Computed values

crystal, symmetry, functional, computed energy gap [eV]
monoclinic TiSi₃O₈, "C2, No. 5", PBE+rVV10L+U, 4.99